rubidium palladium antimonide (Rb8Pd3Sb8) (space group C2/m) / r²SCAN+rVV10 / crystallographic density Dx 4.80 g/cm^3 / signed distance to the hull of all other phases (positive above) 27 meV per atom / cohesion energy 2.78 eV per atom
CuFe2S3Br (space group Cm) / r2SCAN / net magnetic moment μ 0.00 Bohr magnetons per atom
cesium silver fluoride (Cs12Ag6F19) (space group P1) / r2SCAN (remark: the magnetic order is undecided) / highest magnetic moment on any atom 0.39 μ_B / Js 0.01 T / E(lowest non-FM order) − E(FM) 0.0 meV per magnetic atom
LaYI3Cl3 (space group P-6) / r²SCANh / calculated minimum direct band gap 3.58 eV / crystallographic density Dx 4.79 g/cm^3 / signed distance to the hull of all other phases (positive above) 85 meV per atom
KNiBrCl2 (space group P4/mmm) / r²SCAN linear response / magnon bandwidth from linear-response theory 211 meV / Weiss temperature from linear-response exchange parameters -707 K / magnon velocity vm calculated by the linear-response method 98.3 km/s
rhodium iridium boride (Rh4IrB4) (space group P63/mmc) / r2SCAN / ΔEf -0.37 eV per atom
K3(CO3)F (space group R-3c) / DD-r²SCANH / calculated band-gap energy 8.85 eV
rubidium cadmium antimonide (RbCdSb) (space group P4/nmm) / HSEsol / calculated band-gap energy 0.09 eV